DFT results

Task: estimate the PBE+D3(BJ) result for Mn(Li) in tetragonal LiH2N [P4_2/ncm] (6.25% Mn-doped).
Answer: cell spin magnetic moment 4.076 μB and largest atomic spin magnetic moment 3.500 μB

Q: What does PBEsol give for Mn(Cd) (site 3 of 5) in monoclinic Cd5S4Se [Cm] (substituted fraction x = 1/15)?
A: The cell spin magnetic moment is 5.001 μB and the largest atomic spin magnetic moment is 4.165 μB.

Task: estimate the LDA result for V(W) (q = 0) in trigonal MoWSe3Te [P3m1] (24-atom host supercell) (remark: doubtful: the moment doesn't fit the electron count, so bands are partly filled on this k-mesh).
Answer: cell spin magnetic moment 0.736 μB and largest atomic spin magnetic moment 0.112 μB

Task: estimate the PBEsol result for Ge substituting for As in AlAs [I-4m2] (under -1% of biaxial strain in the (001) plane, 1 in 27) (remark: doubtful).
Answer: cell spin magnetic moment 0.497 μB and largest atomic spin magnetic moment 0.042 μB